Computed values

Crystal	Symmetry	System	Theory	Remark	Result
L12 Pd3V	-	-	WC	not the ground state	electronic density of states near the Fermi level (within about 0.2 eV) 1.192 states/eV per atom; average Fermi velocity 2.190 10⁵ m/s; spin polarization near the Fermi level 88.78 %; maximum site-projected spin moment 1.339 Bohr magnetons
AgV5	Cmmm	-	r2SCAN	-	electronic density of states near the Fermi level (within about 0.2 eV) 0.887 states/eV per atom; orientationally averaged unscreened plasma frequency 3.867 eV; direction-averaged ρλ 10.96 10⁻¹⁶ Ω m²
As2B4InP3	R3m	-	r2SCAN	-	electronic density of states near the Fermi level (within about 0.2 eV) 0.170 states/eV per atom
LaNi2ScSn2	P-3m1	[11-20]–[0001] shear strain: +2.25%	HISS	-	electronic density of states near the Fermi level (within about 0.2 eV) 0.296 states/eV per atom; strain energy E_s 1.620 meV per atom; shear component of the stress tensor 1.130 GPa
VTi2Se6	R-3	on the lattice of SnTi2Se6	optB88-vdW+SOC	-	electronic density of states near the Fermi level (within about 0.2 eV) 0.614 states/eV per atom; maximum site-projected spin moment 1.311 Bohr magnetons; maximum absolute local orbital moment 0.034 Bohr magnetons
MoSi2-type PdZr2	-	[110]–[001] shear strain: +3%	HSE06	-	electronic density of states near the Fermi level (within about 0.2 eV) 0.525 states/eV per atom; average Fermi velocity 5.595 10⁵ m/s; strain energy E_s 3.600 meV per atom; shear component of the stress tensor 1.958 GPa
Ti3W5	I-4m2	-	PBEsol	-	electronic density of states near the Fermi level (within about 0.2 eV) 1.064 states/eV per atom; Voigt–Reuss–Hill shear modulus 71.45 GPa; E_VRH 194.6 GPa; C11 329.2 GPa; C12 196.8 GPa; C13 180.0 GPa
AuScZnZr	P4mm	-	PBEsol+SOC	-	electronic density of states near the Fermi level (within about 0.2 eV) 0.976 states/eV per atom
Rh3Sb	Pm-3m	(001) plane strained biaxially by +1.2%	OFR2	-	electronic density of states near the Fermi level (within about 0.2 eV) 0.553 states/eV per atom; average Fermi velocity 3.295 10⁵ m/s; strain energy E_s 4.155 meV per atom; average in-plane stress (σ_xx + σ_yy)/2 (tensile > 0) 4.027 GPa
HfPd2Pt	P4/mmm	-	PBEsol	-	electronic density of states near the Fermi level (within about 0.2 eV) 0.178 states/eV per atom; average Fermi velocity 3.481 10⁵ m/s; Voigt–Reuss–Hill shear modulus 104.5 GPa; E_VRH 271.5 GPa; C11 332.4 GPa; C12 182.7 GPa
N2Ti3	R3m	lattice parameters set to Hf3N2 values	M11-L	-	electronic density of states near the Fermi level (within about 0.2 eV) 0.733 states/eV per atom
Mn4S3Se	Cm	-	PBEsol	not the ground state	electronic density of states near the Fermi level (within about 0.2 eV) 0.626 states/eV per atom; spin polarization near the Fermi level -35.24 %; maximum site-projected spin moment 4.160 Bohr magnetons